formula  case  method  ionization energy [eV]
HfSSe  sheet  rev-vdW-DF2  5.77
(11-20) ferroelectric LiNbO3 surface  7.8 Å film  vdW-DF2  7.50